First-principles data

* thermal ALD of Ru on Ru(0001) from Ru(cymene)(chd), then HI, then H2, doses: 10 Pa for 2 s then 100 Pa for 10 s then 100 Pa for 10 s, with 5 s purges, chd: 1,3-cyclohexadiene, cymene: p-cymene: a mean-field microkinetic model on r²SCAN+rVV10//rev-vdW-DF2 (worse than guessing on published processes) (remark: this model missed its lab check; the model has no sink for the precursor's carbon, so any that stays limits growth; no growth of Ru, with solid C favoured; that may be false, as this functional puts deposition too far uphill) net growth per cycle of ruthenium at a deposition temperature of 300 °C 0.035 atoms/nm²
* amorphous Si3N4 with surface densities of 4.3 NH2 and 4.3 NH per nm², full inhibitor layer of 1-octanethiol (bound by OctSH + NH2* → C8H17S* + NH3), 1.16 nm² cell, 3.4 molecules per nm²: ωB97M-V//r²SCAN+rVV10 (remark: r2SCAN+rVV10 missed its lab check on layers' densities and losses; one patch of a glass that a learned potential made; the slab has a lower form; this layer may not form) average energy change of the reaction per molecule -0.59 eV, reaction energy for reinstating the most weakly bound molecule in the layer -0.62 eV